r²SCAN gives hexagonal CuReN2 (copper rhenium nitride) in #194 a calculated min. direct gap of 0.73 eV.